First-principles data

In the lab, ScN (Fm-3m) shows a band gap of 0.9 eV. At the hybrid DFT (HSE06) level, zinc blende scandium mononitride shows a calculated band gap of 3.62 eV.
Measurements on HfO2 (phase not stated) find a smallest direct gap of 5.9 eV. At the DFT (PBE) level, cubic HfO2 in Fm-3m shows a calculated minimum direct band gap of 3.798 eV.
According to DFT (PBEsol), intermetallic Fe3Ni2 in P4/mmm (biaxial ε∥ = -1%, (001) plane) (remark: doubtful) has a strain energy per atom of 2.092 meV atom⁻¹.
At the DFT (PBEsol) level, PbSiO4 in Cmmm shows a mean distance to the closest neighbouring atom of 1.857 Å, a lattice constant a of 6.463 Å, a unit cell dimension b of 6.626 Å, a lattice constant c of 3.032 Å and an average of the 6 shortest interatomic distances from the Pb site of 2.143 Å.
When CdSiAs2 (I-42d) is measured, a = 5.884, c = 10.882 Å (chalcopyrite, 298 K) and the density is 5.12 g/cm³ (chalcopyrite, 298 K, X-ray). According to DFT (PBEsol), chalcopyrite cadmium silicon diarsenide has a lattice constant a of 5.885 Å, a lattice constant c of 10.98 Å, a mass density of 5.069 g/cm^3 and a mean distance to the closest neighbouring atom of 2.435 Å.
According to PBE0, Sc2S2Se in I-4m2 (at 3 GPa) has a calculated band gap of 1.88 eV.
According to DFT (PBEsol), hafnium titanium molybdenum nitride (Hf2Ti3Mo3N8) in Pm (at 15 GPa) has an electronic density of states near the Fermi level (within about 0.4 eV) of 0.368 states/eV per atom.
According to DFT (r2SCAN), AlW in Cmmm has a mean atomic volume of 15.2 Å³/atom.
According to DFT (r2SCAN), Y2PF3 in Cmmm (at 6 GPa) has a distance from fluorine to the furthest atom in its first coordination sphere of 2.153 Å and a ΔV/V of -7.956 %.
Experimentally, unstrained In2O3 (rhombohedral, R-3c) has a density of 7.31 g/cm³. Experimentally, unstrained In2O3 (α, corundum, R-3c) has a = 5.487, c = 14.51 Å. According to DFT (PBEsol), rhombohedral indium sesquioxide (uniaxial strain ∥ [0001]: +1.5%) has a lattice constant a of 5.486 Å, a lattice constant c of 14.74 Å, a mass density of 7.203 g/cm^3, a mean distance to the closest neighbouring atom of 2.132 Å, a shortest bond length from In to its first coordination sphere of 2.132 Å and a distance from indium to the furthest atom in its first coordination sphere of 2.259 Å.
At the DFT (r2SCAN) level, strontium calcium tantalum oxide (SrCaTa2O6) in Imm2 (-3.6% biaxial (001) strain at constant perpendicular cell length) shows a mean distance to the closest neighbouring atom of 2.067 Å, a shortest bond length from Sr to its first coordination sphere of 2.436 Å and a distance from strontium to the furthest atom in its first coordination sphere of 3.248 Å.
According to rVV10, ordered In0.25Ga0.75Te in P3m1 (remark: without LO-TO splitting) has a maximum zone-center phonon frequency (no LO-TO splitting) of 259 1/cm.